We ran r2SCAN+rVV10 on a hexagonal wurtzite ZnO(0001) slab between the N-terminated (111) surfaces of two TiN electrodes shorted together (8 cation planes thick, rock-salt TiN strained to fit the film, single domain, at the interface that the polarization points toward) (remark: not checked against measurements; an electrode reconstructed; an interface reacted) and found that its distance from the film's outermost cations to the electrode's first plane is 1.93 Å, its buckling of the electrode's first plane is 0.08 Å, its Bader charge of the nearer half of the electrode is -3.63 e/nm², its mean Bader charge of the film's outermost O is -1.25 e and its greatest height of the film's O beyond its outermost cations is -0.62 Å.